Simulation summary

Formula & Symmetry & System & Method & Remark & Result \\
\hline
Zr3Se5Te & R3 & ε_biax = -4.5% in the (0001) plane & r2SCAN+D3(BJ) & - & average DOS within approximately ±0.2 eV of the Fermi level 0.112 states/eV per atom; total energy per atom referenced to zero strain 46.74 meV per atom; mean in-plane normal stress in the tension-positive convention -6.450 GPa \\
Mn3Co3Ni2 & Immm & ε_biax = +2% in the (100) plane & r²SCAN & - & average DOS within approximately ±0.2 eV of the Fermi level 1.063 states/eV per atom; degree of spin polarisation around EF 3.64 %; largest atomic spin magnetic moment 3.197 μB \\
RuO2 & C2/m & ε_biax = -0.5% in the (001) plane & r²SCAN & - & average DOS within approximately ±0.2 eV of the Fermi level 0.507 states/eV per atom; total energy per atom referenced to zero strain 0.452 meV per atom; mean in-plane normal stress in the tension-positive convention -1.134 GPa \\
Ca2HfNb3Ir4 & C222 & 6 GPa & HSE & - & average DOS within approximately ±0.2 eV of the Fermi level 0.257 states/eV per atom \\
Fe6CSi2 & P-62m & ferromagnetic & r²SCAN & - & average DOS within approximately ±0.2 eV of the Fermi level 0.368 states/eV per atom; degree of spin polarisation around EF -60.87 %; largest atomic spin magnetic moment 2.424 μB \\
WNi5Al4 & P4/mmm & +1.5% biaxial strain in the (001) plane & r²SCAN & - & average DOS within approximately ±0.2 eV of the Fermi level 0.586 states/eV per atom; total energy per atom referenced to zero strain 4.015 meV per atom; mean in-plane normal stress in the tension-positive convention 3.447 GPa \\
IrNiCuAl & Pmmm & - & DFT-LDA & - & average DOS within approximately ±0.2 eV of the Fermi level 0.797 states/eV per atom; Fermi velocity averaged over the Fermi surface 3.101 10⁵ m/s \\
Sc4Sb2GeP & P-3m1 & - & DFT-LDA & - & average DOS within approximately ±0.2 eV of the Fermi level 0.365 states/eV per atom \\
Pd4Zn3Al & I4/mmm & - & r²SCAN & - & average DOS within approximately ±0.2 eV of the Fermi level 0.348 states/eV per atom \\
YCu2Sn2 & P4/nmm & - & HSEsol & - & average DOS within approximately ±0.2 eV of the Fermi level 0.250 states/eV per atom \\
La2OsIrSi4 & Amm2 & - & r²SCAN & - & average DOS within approximately ±0.2 eV of the Fermi level 0.402 states/eV per atom \\
FeIrPtGa & F-43m & at the lattice parameters of FeIrNiGa & TM & - & average DOS within approximately ±0.2 eV of the Fermi level 0.829 states/eV per atom; Fermi velocity averaged over the Fermi surface 2.486 10⁵ m/s; degree of spin polarisation around EF -71.52 %; largest atomic spin magnetic moment 2.908 μB \\
Ti2Co3NiSiGe3 & P1 & under uniaxial strain of -1% in the [100] direction & HSE & - & average DOS within approximately ±0.2 eV of the Fermi level 0.400 states/eV per atom; total energy per atom referenced to zero strain 1.066 meV per atom; uniaxial stress (+ tensile, − compressive) -2.734 GPa \\
CsCl-type VRu & - & [111] axis strained by +2.4%, remaining dimensions unchanged & SCAN & - & average DOS within approximately ±0.2 eV of the Fermi level 1.562 states/eV per atom; Fermi velocity averaged over the Fermi surface 3.142 10⁵ m/s; total energy per atom referenced to zero strain 7.908 meV per atom; uniaxial stress (+ tensile, − compressive) 9.309 GPa \\
OsO3 & P6/mmm & - & GGA-PBEsol & - & average DOS within approximately ±0.2 eV of the Fermi level 0.468 states/eV per atom; Fermi velocity averaged over the Fermi surface 6.326 10⁵ m/s \\
Y2PdAu3Ga4 & P-4m2 & - & HSE12s & - & average DOS within approximately ±0.2 eV of the Fermi level 0.401 states/eV per atom \\
L12 Ni3Sn & - & - & GGA-PBEsol & doubtful: the average over energy may be far from the value at the Fermi level itself, and can even change the other way & average DOS within approximately ±0.2 eV of the Fermi level 0.700 states/eV per atom \\
CrRu6Sn & P4/mmm & - & r²SCAN & - & average DOS within approximately ±0.2 eV of the Fermi level 1.266 states/eV per atom \\
V5IrSi2 & P-4m2 & - & DFT-LDA & - & average DOS within approximately ±0.2 eV of the Fermi level 0.665 states/eV per atom \\
TiNi3Si2 & P-6m2 & - & r²SCAN & - & average DOS within approximately ±0.2 eV of the Fermi level 0.558 states/eV per atom; degree of spin polarisation around EF 14.18 %; largest atomic spin magnetic moment 0.399 μB \\
Re3Ir & Pm-3m & -2% biaxial strain in the (001) plane & r²SCAN & - & average DOS within approximately ±0.2 eV of the Fermi level 0.680 states/eV per atom; Fermi velocity averaged over the Fermi surface 5.887 10⁵ m/s; total energy per atom referenced to zero strain 21.81 meV per atom; mean in-plane normal stress in the tension-positive convention -12.70 GPa \\
InMnVCl6 & P312 & - & GGA-PBEsol & - & average DOS within approximately ±0.2 eV of the Fermi level 0.657 states/eV per atom; degree of spin polarisation around EF 100 %; largest atomic spin magnetic moment 4.223 μB \\
ScRhSnAl4 & P4/mmm & ε_biax = -0.5% in the (100) plane & SOGGA & - & average DOS within approximately ±0.2 eV of the Fermi level 0.338 states/eV per atom; total energy per atom referenced to zero strain 0.680 meV per atom; mean in-plane normal stress in the tension-positive convention -1.180 GPa \\
WAs & Pnma & - & HSE & - & average DOS within approximately ±0.2 eV of the Fermi level 0.300 states/eV per atom; modulus of rigidity (Hill average) 96.89 GPa; Young's modulus (Voigt–Reuss–Hill average) 251.7 GPa; Poisson's ratio (Hill) 0.299; vL (polycrystal) 5.024 km s⁻¹; vt (polycrystal) 2.690 km s⁻¹ \\
HfNi2Al5 & I4/mmm & - & AM05 & - & average DOS within approximately ±0.2 eV of the Fermi level 0.302 states/eV per atom \\
ScTiPd6 & P4/mmm & ε_biax = +2% in the (001) plane & OFR2 & doubtful & average DOS within approximately ±0.2 eV of the Fermi level 0.460 states/eV per atom \\
AgHfNbC & P2/m & - & r²SCAN & - & average DOS within approximately ±0.2 eV of the Fermi level 0.274 states/eV per atom; modulus of rigidity (Hill average) 89.16 GPa; Young's modulus (Voigt–Reuss–Hill average) 222.9 GPa; Poisson's ratio (Hill) 0.250; vL (polycrystal) 5.121 km s⁻¹; vt (polycrystal) 2.955 km s⁻¹ \\
Ti3Fe4Ga & P4/mmm & ε_biax = +4.5% in the (001) plane & WC & - & average DOS within approximately ±0.2 eV of the Fermi level 0.795 states/eV per atom; total energy per atom referenced to zero strain 57.68 meV per atom; mean in-plane normal stress in the tension-positive convention 16.27 GPa \\
WMo2O6 & C222 & - & r²SCAN & - & average DOS within approximately ±0.2 eV of the Fermi level 0.636 states/eV per atom \\
CaNiO2 & P4/mmm & - & GGA-PBEsol & - & average DOS within approximately ±0.2 eV of the Fermi level 0.594 states/eV per atom; Fermi velocity averaged over the Fermi surface 2.486 10⁵ m/s; degree of spin polarisation around EF -53.22 %; largest atomic spin magnetic moment 0.367 μB \\
CuIn5 & P4/mmm & ε_biax = -1.5% in the (100) plane & GGA-PBEsol & - & average DOS within approximately ±0.2 eV of the Fermi level 0.442 states/eV per atom; total energy per atom referenced to zero strain 1.974 meV per atom; mean in-plane normal stress in the tension-positive convention -0.873 GPa \\
CuAl8 & I4/mmm & ε_biax = +2% in the (001) plane & r2SCAN+rVV10 & - & average DOS within approximately ±0.2 eV of the Fermi level 0.315 states/eV per atom; mean in-plane normal stress in the tension-positive convention 3.662 GPa \\